DFT results

ZrRu<sub>2</sub>Si<sub>2</sub>, (100)-oriented slab, ≈8-Å-thick layer, indices in the ordered crystal's lattice basis / HSE / E<sub>vac</sub> − E<sub>F</sub>: 4.85 eV
HfPdCuIn [F-43m] / r²SCAN / average volume per atom: 16.8 Å³ per atom
Ge6SSeTe4 [Pm], Cu replacing Ge (next to 1 S and 5 Te), 1 out of 24 / HSE (remark: doubtful: this method may have relaxed the cell to another structure than the given one) / calculated maximum gap around the Fermi energy: 0.469 eV
α-Ta2C [P-3m1], Pb substituting for Ta, 1 in 18 / r²SCAN / a: 3.119 Å / c-axis length: 4.992 Å / average of the 3 shortest interatomic distances from the doping site: 2.511 Å / relative change in mean atomic volume: 1.593 %
MgSn<sub>5</sub> (10-10) surface [P-62m], 14.8 Å thick film / HSE (remark: doubtful: it includes the strain energy of another functional's geometry) / surface formation energy: 0.30 J/m2
Bi<sub>2</sub>SbTe (10-10) surface [R-3m], 4.0 Å thick film / GGA-PBEsol / avg. NN distance r<sub>NN</sub>: 2.889 Å / slab thickness between the outermost nuclei: 3.137 Å / minimum nearest-neighbour distance: 2.770 Å
Sr<sub>2</sub>In<sub>3</sub>GaS<sub>8</sub> [P222] / r²SCAN / calculated energy gap: 2.91 eV
Co<sub>3</sub>Ga<sub>2</sub>Al (1 1 0) surface [P4/mmm], 6.0 Å thick film / HSE / E<sub>vac</sub> − E<sub>F</sub>: 4.71 eV
Ga<sub>3</sub>Al<sub>10</sub>Zn<sub>2</sub>P<sub>6</sub>As<sub>9</sub> [Cm], two widely spaced dopants / GFN1-xTB (tight binding) / pair interaction energy E<sub>int</sub> (negative values indicate attraction): 0.064 eV
ZrCd [P4/nmm], neutral cadmium-on-zirconium antisite defect, periodic cell with 36 atoms / r²SCAN / mean outward relaxation of the nearest neighbours around the defect: -0.005 Å / max. displacement of host atoms: 0.068 Å
Y<sub>3</sub>CoTe (1 1 0) surface [P2<sub>1</sub>/m], 13.8 Å thick film / GGA-PBEsol / E<sub>vac</sub> − E<sub>F</sub>: 3.24 eV
HfNi<sub>2</sub>As<sub>2</sub> [P-3m1] / HSE / electronic density of states near the Fermi level (within about 0.4 eV): 0.385 states/eV per atom
Ru<sub>4</sub>RhAl<sub>5</sub>, (110)-oriented slab, thickness ≈ 9 Å, indexed as {310} in the underlying cubic cell / HSE / electronic density of states near the Fermi level (within about 0.2 eV): 0.477 states/eV per atom
Sc<sub>8</sub>Ge<sub>3</sub>BiTe<sub>4</sub> [R-3m], aluminum substitutional on germanium, substituted fraction x = 1/6 / r²SCAN / electronic density of states near the Fermi level (within about 0.4 eV): 0.285 states/eV per atom
SbSeO, sulfur substitutional on antimony in a sheet, substituted fraction x = 1/10 / r²SCAN (remark: doubtful: it includes the strain energy of another functional's geometry) / substitution energy: 2.12 eV
Hf8CN4 [R-3m], O substituting for N (site 2 of 2), 1 in 8 / r²SCAN / a: 6.406 Å / c-axis length: 15.80 Å / average of the 6 shortest interatomic distances from the doping site: 2.283 Å / relative change in mean atomic volume: -0.082 %
PdAs2O6 [P-31m], (11-20) surface, 9.8 Å film / GGA-PBEsol (remark: doubtful: the cells may differ in a second way, such as a distortion that only some of them made, so their differences needn't come from the stated change) / calculated energy gap: 0.19 eV
Pd<sub>2</sub>Pt<sub>2</sub>Ni<sub>4</sub>Si<sub>3</sub>Ge [Pm] / r²SCAN / formation energy from the elements: -0.60 eV per atom
SrBaCaNSb [Pmmm] / r²SCAN / bulk elastic modulus: 49 GPa
CoSn<sub>4</sub> [Ccce] / r²SCAN / electronic density of states near the Fermi level (within about 0.2 eV): 0.404 states/eV per atom
Ti2Mo2S7Te [P3m1], Zr substituting for Ti (3-fold site), 1 in 8 / r²SCAN (remark: doubtful: it includes the strain energy of another functional's geometry) / substitution energy: -0.11 eV
Al<sub>6</sub>Ge<sub>5</sub> [R-3c], silicon substitutional on germanium (6-fold site), substituted fraction x = 1/30 / HSE / calculated maximum gap around the Fermi energy: 0.941 eV / calculated energy gap between occupied and unoccupied states: 0.941 eV
PtPd3Ag2 [P21/m], (100) surface, 7.9 Å film / EV93 / E<sub>vac</sub> − E<sub>F</sub>: 4.44 eV
LiAgSO<sub>4</sub> (1 0 0) surface [I-4], 7.6 Å thick film / WC (remark: doubtful: it includes the strain energy of another functional's geometry) / surface formation energy: 0.40 J/m2